Simulation summary

With DFT (r2SCAN), we obtain for BaSn2S3 (P-3m1, trigonal) a ΔE_f of -1.02 eV per atom.
Calculations on RbLaS2 (R3m, rhombohedral) with vdW-DF-C09 yield a ΔE_f of -2.12 eV per atom.
With DFT-PBEsol, we obtain for Cs2SrH4 (I4/mmm, tetragonal) a ΔE_f of -0.34 eV per atom.
With MS1, we obtain for ZrSi5C6 (R3) a ΔE_f of -0.13 eV per atom.
Calculations on Hf2CAl (R3m, rhombohedral) with DFT (LDA) yield a ΔE_f of -0.72 eV per atom.
Calculations on MoCu2 (P4/mmm) with MACE-MPA-0 (machine-learned potential) yield a ΔE_f of 0.78 eV per atom.
Calculations on AuAlS2 (I-42d) with hybrid DFT (HSE06) yield a ΔE_f of -0.70 eV per atom.
Calculations on Ti4SiO (P2/m, monoclinic) with DFT-PBEsol yield a ΔE_f of -1.05 eV per atom.
Calculations on ScAu2Sb (I4/mmm, tetragonal) with r2SCAN+SOC yield a ΔE_f of -0.54 eV per atom.
With PET-OMat-S (machine-learned potential), we obtain for Co2ZrGe2 (I4/mmm, tetragonal) a ΔE_f of -0.48 eV per atom.
Calculations on Y2NiZn (Amm2, orthorhombic) with hybrid DFT (HSE06) yield a ΔE_f of -0.35 eV per atom.
With rev-vdW-DF2, we obtain for Ir6Al2B (Fm-3m, cubic) (remark: doubtful: it includes the strain energy of another functional's geometry) a ΔE_f of -0.36 eV per atom.
Calculations on ScNbAl4 (F-43m, cubic) with hybrid DFT (HSE06) yield a ΔE_f of -0.48 eV per atom.
Calculations on Ba2Ag3In (Cm, monoclinic) with SG4 yield a ΔE_f of -0.26 eV per atom.
Calculations on Na4CaSb2 (R-3m, rhombohedral) with DFT-PBEsol yield a ΔE_f of -0.55 eV per atom.
With DFT (r2SCAN), we obtain for Cs2LiRhF6 (P-3m1, trigonal) a ΔE_f of -2.66 eV per atom.
Calculations on ordered Mg0.5Zn0.5S (P-4m2, tetragonal) with LAK (remark: doubtful: it includes the strain energy of another functional's geometry) yield a ΔE_f of -1.40 eV per atom.
Calculations on Hf2Co4AgAu (I4/mmm, tetragonal) with DFT (LDA) (remark: doubtful: it includes the strain energy of another functional's geometry) yield a ΔE_f of -0.24 eV per atom.
Calculations on HfZrTiSe6 (Cm, monoclinic) with DFT (LDA) (remark: doubtful: it includes the strain energy of another functional's geometry) yield a ΔE_f of -1.25 eV per atom.
With BEEF-vdW, we obtain for Co3PtN (Pm-3m, cubic) a ΔE_f of 0.03 eV per atom.
Calculations on ordered PbGe3.5Si1.5 (P3m1, trigonal) with optB88-vdW yield a ΔE_f of 0.19 eV per atom.
Calculations on IrSn2 (I4/mcm) with optB86b-vdW yield a ΔE_f of -0.24 eV per atom.
With DFT-PBEsol, we obtain for ordered AlSb0.5As0.5 (P-4m2, tetragonal) (2 + 2 superlattice) a ΔE_f of -0.25 eV per atom.
Calculations on LaPtGe2Al (I4mm) with AM05 yield a ΔE_f of -0.82 eV per atom.
With optB88-vdW, we obtain for Ti2NbCu6 (P6/mmm) (remark: doubtful: it includes the strain energy of another functional's geometry) a ΔE_f of -0.08 eV per atom.
Calculations on Pd3PtSi8 (Pm-3m, cubic) with AM05 yield a ΔE_f of -0.35 eV per atom.
With r2SCAN+D3(BJ), we obtain for Sr4OSe3 (P4/mmm, tetragonal) a ΔE_f of -2.39 eV per atom.
With DFT (LDA), we obtain for MgIn2Cl4 (C2/m, monoclinic) (remark: doubtful: it includes the strain energy of another functional's geometry) a ΔE_f of -1.37 eV per atom.
With rMS-RPBEl, we obtain for ordered W0.5Mo0.5Ru (I4/mmm, tetragonal) a ΔE_f of 0.06 eV per atom.
With r2SCAN+SOC, we obtain for ordered ZnS0.5Te0.5 (R3m, rhombohedral) (remark: doubtful: it includes the strain energy of another functional's geometry) a ΔE_f of -0.70 eV per atom.
Calculations on La2CuSi3 (P-6m2, hexagonal) with DFT-PBEsol yield a ΔE_f of -0.71 eV per atom.
With DFT-PBEsol, we obtain for Cu2HgGeSe2Te2 (Fmm2, orthorhombic) a ΔE_f of -0.14 eV per atom.